Computed values

r2SCAN gives Pd3BaGe [Imma, #74] a magnetization M of 0.00 Bohr magnetons per atom.
r2SCAN predicts that copper magnesium tin sulfide (Cu2MgSnS4) [I-42m, #121] has a theoretical density of 4.01 g/cm³, an energy relative to competing phases of 19 meV/atom and a cohesion energy of 3.80 eV atom⁻¹.
HSE06, on the structure from r²SCAN+U, of the electrons alone, at long wavelengths gives ferrous titanate (FeTiO3) [Cc, #9] a n of 2.351 and a double refraction of 0.199. As measured, FeTiO3 (ilmenite, R-3) has a refractive index of 2.7 (at 589 nm, in the basal plane).
r²SCAN+rVV10 gives clinohedrite (CaZnSiO4·H2O) a magnetization M of 0.00 Bohr magnetons per atom.
DD-r²SCANH with spin-orbit coupling gives ordered Mg0.75Zn0.25S [P-43m, #215] a theoretical electronic band gap of 5.08 eV.
r2SCAN predicts that a (02-21) slab of Cd3Sc9O2 [P-3m1, #164] has a specific surface energy of 1.26 J m-2.
Boltzmann equation in r²SCAN predicts that ordered Hg0.75Cd0.25Te [P-43m, #215] (remark: without scattering by electrons) has a lattice thermal conductivity anisotropy ratio κ_max/κ_min at 300 K (BTE, r2SCAN) of 1.00, a smallest principal value of the lattice thermal conductivity tensor at 300 K from the Boltzmann transport equation with r²SCAN of 0.76 W m⁻¹ K⁻¹ and an average κ_L (r2SCAN, 300 K) of 0.80 W m⁻¹ K⁻¹.
r2SCAN predicts that Ga2SiS [I-42d, #122] has an ε_∞ of 10.19.